O-covered W(110) (0.50 ML, threefold sites, 2×1), C atom (in C2H5S; bonded to 2 H, C and S) of reacted EtSH (split into C2H5S (on W) and H (on W)), surface coverage 0.88 nm⁻²
functional: r2SCAN ΔSCF on r2SCAN+rVV10 geometries
remark: its lab check passed, but had no case like this; other products may be lower
C 1s binding energy (referenced to the Fermi level, calibrated to one measured line): 284.71 eV

(101) surface of α-cristobalite SiO2 with a single-silanol density of 4.9 nm⁻², C atom (in C3H7O2V; bonded to 3 H and C; one of 2 alike) of the adsorbed product of the step O-VO(OiPr)2* + H → O-VO(OiPr)* + iPrOH (earlier: VO(OiPr)3 binds at O-H and loses OiPr as iPrOH), surface coverage 0.61 nm⁻²
functional: PBEsol ΔSCF on r2SCAN+rVV10 geometries
remark: its lab check passed, but had no case like this; the product may have lower forms
C 1s BE (vs. E_vac of the adsorbate-free surface, one-point calibration to experiment): 289.95 eV

clean NiSi(010) slab (Miller indices referred to the Pnma cell with b shortest), C atom (in C2H6N; bonded to 3 H and N; one of 2 alike) of reacted Ta(NMe2)5 (split into C8H24N4Ta (on Ni and Si) and C2H6N (on Ni and Si)), surface coverage 0.44 nm⁻²
functional: PBEsol ΔSCF on r2SCAN+rVV10 geometries
remark: its lab check passed, but had no case like this; the thin slab distorts; the surface is metastable, as it has a lower form; other products may be lower
C 1s binding energy (referenced to the Fermi level, calibrated to one measured line): 285.68 eV

bare (100) face of TiN, C atom (bonded to H and C, and to Ti of the surface; one of 2 alike) of intact adsorbed C2H2, surface coverage 0.86 nm⁻²
functional: r2SCAN ΔSCF on r2SCAN+rVV10 geometries
remark: its lab check passed, but had no case like this
C 1s binding energy (referenced to the Fermi level, calibrated to one measured line): 282.36 eV

hydroxylated α-Al2O3(0001), with 15.3 bridging OH per nm², C atom (in a molecule with no bond to the surface; bonded to 3 H and C; one of 6 alike) of intact adsorbed Ir(acac)3, coverage 0.73 per nm²
functional: HSE06 ΔSCF on r2SCAN+rVV10 geometries
remark: its lab check passed, but had no case like this
C 1s BE (vs. E_vac of the adsorbate-free surface, one-point calibration to experiment): 289.58 eV

bare diamond(100), with symmetric dimers (2×1), C atom (in CH3; bonded to 3 H, and to C of the surface) of reacted AlMe2Cl (split into CH2AlCl (on C), CH3 (on C) and H (on C)), coverage 0.99 per nm²
functional: PBEsol ΔSCF on r2SCAN+rVV10 geometries
remark: its lab check passed, but had no case like this; other products may be lower
C 1s BE (vs. E_vac of the adsorbate-free surface, one-point calibration to experiment): 290.34 eV
C 1s core-level shift with respect to the substrate line: -0.72 eV

uncovered (110) face of tantalum, C atom (bonded to 2 C and N, and to Ta of the surface) of intact adsorbed aniline, surface coverage 0.81 nm⁻²
functional: r2SCAN ΔSCF on r2SCAN+rVV10 geometries
remark: its lab check passed, but had no case like this
C 1s binding energy (referenced to the Fermi level, calibrated to one measured line): 286.09 eV

fluorinated wurtzite ZnO(10-10), with 11.9 F per nm², C atom (in CH3; bonded to 3 H, and to Zn of the surface) of reacted GaMe3 (split into C2H6Ga (on F and O) and CH3 (on Zn)), coverage 0.75 per nm²
functional: HSE06 ΔSCF on r2SCAN+rVV10 geometries
remark: its lab check passed, but had no case like this; the surface is metastable, as it has a lower form; other products may be lower
C 1s BE (vs. E_vac of the adsorbate-free surface, one-point calibration to experiment): 289.94 eV

uncovered (111) face of aluminum, C atom (in CH2; bonded to 2 H, and to 2 Al of the surface) of the adsorbed product of the step Me* → CH2* + H* (earlier: Me is adsorbed alone), surface coverage 0.91 nm⁻²
functional: PBEsol ΔSCF on r2SCAN+rVV10 geometries
remark: its lab check passed, but had no case like this; the product may have lower forms
C 1s binding energy (referenced to the Fermi level, calibrated to one measured line): 282.73 eV

(-111)-oriented monoclinic ZrO2 after surface hydroxylation (4.5 × 10¹⁴ OH/cm² in bridging sites), C atom (bonded to 2 H and 2 C; one of 2 alike) of intact adsorbed BuSH, surface coverage 0.75 nm⁻²
functional: HSE06 ΔSCF on r2SCAN+rVV10 geometries
remark: its lab check passed, but had no case like this; at best metastable, as a reacted form is lower; a bond of the surface opens
C 1s BE (vs. E_vac of the adsorbate-free surface, one-point calibration to experiment): 289.68 eV

bare 4H-SiC(11-20), C atom (in CH3In; bonded to 3 H and In) of reacted InMe3 (split into CH3In (on C and Si), CH3 (on Si) and CH3 (on C)), coverage 0.93 per nm²
functional: PBEsol ΔSCF on r2SCAN+rVV10 geometries
remark: its lab check passed, but had no case like this; other products may be lower
C 1s BE (vs. E_vac of the adsorbate-free surface, one-point calibration to experiment): 288.94 eV
C 1s core-level shift with respect to the substrate line: 0.83 eV

bare Pd(111), C atom (in CO; bonded to O, and to 3 Pd of the surface) of reacted Mo(CO)6 (split into C5MoO5 (on Pd) and CO (on Pd)), coverage 0.95 per nm²
functional: PBEsol ΔSCF on r2SCAN+rVV10 geometries
remark: its lab check passed, but had no case like this; other products may be lower
C 1s binding energy (referenced to the Fermi level, calibrated to one measured line): 285.75 eV

bare Pt(111), C atom (bonded to 3 H and N; one of 4 alike) of intact adsorbed SiMe2(NMe2)2, coverage 0.94 per nm²
functional: r2SCAN ΔSCF on r2SCAN+rVV10 geometries
remark: its lab check passed, but had no case like this
C 1s binding energy (referenced to the Fermi level, calibrated to one measured line): 285.39 eV

OH/H-terminated Si(100)-(2×1) (one of each per dimer, all OH on the same side of the dimer row), C atom (in C6H19AlN3; bonded to 3 H and N; C-N 1.48 Å; one of 2 alike) of reacted Al(NMe2)3 (turned into C6H19AlN3 (with H from the slab, on O)), surface coverage 0.85 nm⁻²
functional: HSE06 ΔSCF on r2SCAN+rVV10 geometries
remark: its lab check passed, but had no case like this; the surface is metastable, as it has a lower form; other products may be lower
C 1s BE (vs. E_vac of the adsorbate-free surface, one-point calibration to experiment): 291.20 eV

fluorinated monoclinic HfO2(-111), with 18.3 F per nm², C atom (bonded to N and 3 C; one of 2 alike) of intact adsorbed SiH2(NHtBu)2, coverage 0.76 per nm²
functional: HSE06 ΔSCF on r2SCAN+rVV10 geometries
remark: its lab check passed, but had no case like this; the surface is metastable, as it has a lower form; a bond of the surface opens
C 1s BE (vs. E_vac of the adsorbate-free surface, one-point calibration to experiment): 291.50 eV

Ru(0001), with a quarter layer of O in hcp hollows (2×2), C atom (bonded to 3 H and Al) of intact adsorbed AlMeCl2, coverage 0.99 per nm²
functional: r2SCAN ΔSCF on r2SCAN+rVV10 geometries
remark: its lab check passed, but had no case like this; the hole is probably overscreened in this small cell
C 1s binding energy (referenced to the Fermi level, calibrated to one measured line): 283.67 eV

bare (10-10) face of AlN, C atom (bonded to 2 H and 2 C; one of 2 alike) of intact adsorbed Ru(EtCp)2, surface coverage 0.59 nm⁻²
functional: HSE06 ΔSCF on r2SCAN+rVV10 geometries
remark: its lab check passed, but had no case like this; partly dissociated, with a bond stretched by over 18%
C 1s BE (vs. E_vac of the adsorbate-free surface, one-point calibration to experiment): 290.27 eV

a-Ta2O5 (4.7 OH/nm²), C atom (in CH3AlCl; bonded to 3 H and Al) of the adsorbed product of the step O-H* + AlMe2Cl → O-AlMeCl* + CH4, surface coverage 0.79 nm⁻²
functional: HSE06 ΔSCF on r2SCAN+rVV10 geometries
remark: its lab check passed, but had no case like this; one small patch, and a learned potential made the glass; the surface is metastable, as it has a lower form; the product may have lower forms
C 1s BE (vs. E_vac of the adsorbate-free surface, one-point calibration to experiment): 287.64 eV

(110)-oriented GaAs whose outermost Ga atoms each carry one OH and whose outermost As atoms each carry one H, C atom (in C2H5Zn; bonded to 2 H, C and Zn) of the adsorbed product of the step O-H* + ZnEt2 → O-ZnEt* + C2H6, surface coverage 0.74 nm⁻²
functional: HSE06 ΔSCF on r2SCAN+rVV10 geometries
remark: its lab check passed, but had no case like this; the surface is metastable, as it has a lower form; the product may have lower forms
C 1s BE (vs. E_vac of the adsorbate-free surface, one-point calibration to experiment): 288.25 eV

amorphous Si3N4 with 4.3 F and 4.3 NH per nm², C atom (bonded to 3 H and Al; one of 2 alike) of intact adsorbed AlMe2Cl, coverage 0.86 per nm²
functional: r2SCAN ΔSCF on r2SCAN+rVV10 geometries
remark: its lab check passed, but had no case like this; one small patch, and a learned potential made the glass; the surface is metastable, as it has a lower form
C 1s BE (vs. E_vac of the adsorbate-free surface, one-point calibration to experiment): 287.70 eV

uncovered (111) face of copper, C atom (bonded to 2 C and Si) of intact adsorbed SiPh(OMe)3, surface coverage 0.67 nm⁻²
functional: RPBE ΔSCF on r2SCAN+rVV10 geometries
remark: its lab check passed, but had no case like this
C 1s binding energy (referenced to the Fermi level, calibrated to one measured line): 284.15 eV

Ir(111)-(2×2) with 0.25 ML of O in fcc sites, C atom (bonded to 3 H and C; C-C 1.53 Å) of intact adsorbed tBuNH2, surface coverage 0.98 nm⁻²
functional: RPBE ΔSCF on r2SCAN+rVV10 geometries
remark: its lab check passed, but had no case like this; the hole is probably overscreened in this small cell
C 1s binding energy (referenced to the Fermi level, calibrated to one measured line): 285.19 eV

Ge(100)-p(2×2) (clean, buckled dimers), C atom (bonded to H, 2 C and Pt) of intact adsorbed Pt(MeCp)Me3, surface coverage 0.78 nm⁻²
functional: r2SCAN ΔSCF on r2SCAN+rVV10 geometries
remark: its lab check passed, but had no case like this; partly dissociated, with a bond stretched by over 18%; at best metastable, as a reacted form is lower; less sure, as electrons probably drifted into a level that the hole pulls down
C 1s BE (vs. E_vac of the adsorbate-free surface, one-point calibration to experiment): 289.13 eV

Si0.5Ge0.5(100)-(2×1):Cl with one Cl per dimer atom, C atom (in C2H5Zn; bonded to 2 H, C and Zn) of reacted ZnEt2 (split into C2H5ClZn (with Cl from the slab, on Cl) and C2H5 (on Ge)), surface coverage 0.82 nm⁻²
functional: PBEsol ΔSCF on r2SCAN+rVV10 geometries
remark: its lab check passed, but had no case like this; one random arrangement of the alloy; other products may be lower
C 1s BE (vs. E_vac of the adsorbate-free surface, one-point calibration to experiment): 289.39 eV